Ti3VC2P2 [P-3m1, No. 164] (uniaxial [0001] strain of +3.6%) was studied in DFT-HSE06, where its cell volume per atom equals 12.1 Å³ per atom.
Within r2SCAN+SOC, FeAl [Pm-3m] (+2% uniaxial strain along [110]) (remark: doubtful: the run may have ended in a false, metastable or unconverged electronic or spin state) is found to have a total magnetic moment per atom of 0.82 μB per atom.
Within OFR2, V2Mo5 [C2/m, No. 12] is found to have an electronic DOS in a window of about ±0.2 eV centered on the Fermi energy of 0.552 states/eV per atom.
Rh4NiCu5 [P3m1, No. 156] was studied in HISS, where its electronic DOS in a window of about ±0.2 eV centered on the Fermi energy equals 0.279 states/eV per atom, its spin polarisation of the electronic states near the Fermi level equals -11.09 % and its largest local magnetic moment (spin contribution) equals 1.422 μ_B.
Within MS2, InSeI [P3m1, No. 156] is found to have a m_e* of 0.48 m_0.
AlScGe2O7 [C2, No. 5] was studied in DFT-r2SCAN, where its direction-averaged hole mass m_h (harmonic mean) equals 3.449 m_0, its arithmetic mean of the Voigt and Reuss shear moduli equals 34.60 GPa, its aggregate Young's modulus Y (VRH) equals 96.98 GPa, its polycrystalline Poisson's ratio ν (Hill average) equals 0.401 and its polycrystalline P-wave velocity equals 6.919 km/s.
SnTaMoS6 [P3m1, No. 156] was studied in DFT-HSE06 (remark: doubtful: it includes the strain energy of another functional's geometry), where its formation enthalpy equals -0.62 eV per atom.
Within PBEsol+DMFT, Zr3Nb3Ir2 [Pmm2] (+2.25% shear strain between [100] and [001]) is found to have a long-time d-shell moment in the paramagnet (maximum over sites) of 0.083 μ_B, a largest instantaneous d-shell moment m_inst of 1.741 μ_B and a quasiparticle mass renormalization of 1.050.
ScNi5 [P6/mmm, No. 191] (shear strain of +4.5% between the [1-100] and [11-20] directions) was studied in DFT-PBEsol, where its electronic DOS in a window of about ±0.2 eV centered on the Fermi energy equals 1.058 states/eV per atom, its spin polarisation of the electronic states near the Fermi level equals -16.60 %, its largest local magnetic moment (spin contribution) equals 0.308 μ_B, its E_strain equals 6.392 meV/atom and its shear stress equals 3.631 GPa.
Within HISS+SOC, AlAsSSe3 [P1] (on the lattice of AlPSSe3) is found to have a calculated minimum direct band gap of 2.567 eV.
Within SCAN, NbAg3 [Fm-3m, No. 225] is found to have an electronic DOS in a window of about ±0.2 eV centered on the Fermi energy of 0.427 states/eV per atom and a mean carrier speed at the Fermi energy of 4.076 10⁵ m/s.
Within rVV10, InSbS2 [R3m, No. 160] (remark: doubtful) is found to have a m_e* of 0.35 m_0.